compound, symmetry, system, functional, remark, result
"monoclinic ZrO2(-111), hydroxylated (4.5 bridging OH per nm²)", -, "H2O adsorbed on a full inhibitor layer of acetylacetone (enol) (bound by Hacac + OH* → C5H7O2* + H2O; 3.0 per nm²), surface cell area 1.33 nm²", transition-state theory on HSE06-D3(BJ)//r2SCAN+rVV10, r2SCAN+rVV10 missed its lab check on layers' densities and losses, Arrhenius desorption activation energy of the intact molecule at 250 °C 0.64 eV; decadic logarithm of the molecular desorption rate constant in s⁻¹ at 150 °C 9.1; decadic logarithm of the molecular desorption rate constant in s⁻¹ at 250 °C 10.6; decadic logarithm of the molecular desorption rate constant in s⁻¹ at 350 °C 11.5; decadic logarithm of the molecular desorption rate constant in s⁻¹ at 450 °C 12.2
amorphous InGaZnO4, -, "O atom (bonded to 1 In and 2 Ga; 2.30 Å from the defect) at interstitial H (charge -1; as a hydroxyl; nearest metals Ga at 2.4 Å, Ga at 2.5 Å, Zn at 2.8 Å, Ga at 2.9 Å and Ga at 3.1 Å)", HSE06 on r2SCAN geometries, "such values missed their lab check; a learned potential made the glass; metals trap two of the electrons, and in HSE06 such forms are almost never as stable as charge +1", C_Q(¹⁷O) 4.60 MHz
α-quartz SiO2, "P3221, no. 154", "complex formed by an Al-on-Si substitution and an As-on-Si substitution, charge -1, spin 1/2, about C1 symmetry, nucleus: As with 4 O at 1.69 to 1.85 Å, part of the defect and with the most spin", DD-PBE0 on HSE06 geometries, this charge is never the stable one; the isotropic part lacks core polarization, "⁷⁵As isotropic hfcc 4172 MHz; b(⁷⁵As) (anisotropic hf term, A∥ = a + 2b) 105 MHz"
added Co atom in a-GeSe2, -, "net charge +1, mean of per-cell minimum-energy sites", r2SCAN meta-GGA, a learned potential made the glass; the guest binds to a flaw of the glass in some cells, Co Bader charge 0.55 e; net spin magnetization 2 μ_B